Computed values

## C, 2D sheet, +0.5% in-plane biaxial strain
DFT-LDA results
ΔE vs. the undeformed cell: 1.721 meV/atom
mean in-plane 2D stress (positive = tensile): 2.105 N/m

## In₂GeSiO₇ [Cm], biaxial ε∥ = -2.25%, (001) plane
PET-MAD-S 1.6+D3(BJ) (machine-learned potential) results
ΔE vs. the undeformed cell: 6.352 meV/atom
average in-plane stress (tensile positive): -3.576 GPa

## SrTi₂B₂O₇ [R32], uniaxially strained by -1.5% along [112̄0]
PET-OMat-S (machine-learned potential) results
ΔE vs. the undeformed cell: 0.751 meV/atom
axial stress under uniaxial loading (tensile positive): -0.946 GPa

## Sn₄S₇Se [Cm], uniaxially strained by +1% along [001]
PET-OMat-S+D3(BJ) (machine-learned potential) results
ΔE vs. the undeformed cell: 0.717 meV/atom
axial stress under uniaxial loading (tensile positive): 1.020 GPa

## tetragonal LaNbO₄, biaxial ε∥ = +2%, (001) plane
DFT (PBE) results
ΔE vs. the undeformed cell: 7.203 meV/atom
average in-plane stress (tensile positive): 4.060 GPa

## Mn₂SeTe [P6̄m2], biaxial ε∥ = +0.8%, (0001) plane
PET-OMat-S (machine-learned potential) results
ΔE vs. the undeformed cell: 0.602 meV/atom
average in-plane stress (tensile positive): 0.535 GPa

## Ti₂CN [R3̄m], biaxial ε∥ = +3%, (0001) plane
GFN1-xTB (tight binding) results
ΔE vs. the undeformed cell: 23.50 meV/atom
average in-plane stress (tensile positive): 12.14 GPa

## Y₃Sc₂InN₆ (yttrium scandium indium nitride) [P2/m], uniaxially strained by +1.5% along [100]
DFT (PBE) results
ΔE vs. the undeformed cell: 2.439 meV/atom
axial stress under uniaxial loading (tensile positive): 3.874 GPa

## W₃MoC₄ (tungsten molybdenum carbide) [Imm2], uniaxially strained by -1.5% along [100]
MACE-MPA-0 (machine-learned potential) results
ΔE vs. the undeformed cell: 4.525 meV/atom
axial stress under uniaxial loading (tensile positive): -9.530 GPa

## Hg₅SeTe₄ [Cm], biaxial ε∥ = +1%, (001) plane
Stillinger-Weber (force field) results
ΔE vs. the undeformed cell: 1.125 meV/atom
average in-plane stress (tensile positive): 0.558 GPa

## Ni-Ag-Al compound NiAgAl₂ [R3m], biaxial ε∥ = +1.5%, (0001) plane
EAM (force field) results
remark: doubtful: it relaxed to a cell whose proportions differ from the given one's by over 8%
ΔE vs. the undeformed cell: 3.805 meV/atom
average in-plane stress (tensile positive): 2.530 GPa

## ZrTi₃N₄ (zirconium titanium nitride) [Pm3̄m], uniaxially strained by +1% along [001]
GFN1-xTB (tight binding) results
ΔE vs. the undeformed cell: 1.088 meV/atom
axial stress under uniaxial loading (tensile positive): 3.237 GPa